Calculated properties

The 90° Lomer dislocation in InAs (space group No. 216) (Burgers vector 1/2⟨110⟩, line along ⟨110⟩, glide plane (001), core structure: 5/7 ring, dipole array with cores 21 Å apart) was studied in HSE06 on r²SCAN geometries (remark: this method missed its lab check; the cell has little or no gap, so it may not be converged; an electronic state is unsure; the crystal between the cell's cores is strongly sheared), where its highest occupied level relative to the bulk VBM, over both cores (bulk band gap 0.36 eV) equals 0.23 eV and its lowest unoccupied level relative to the bulk VBM (over both cores, bulk band gap 0.36 eV) equals 0.31 eV.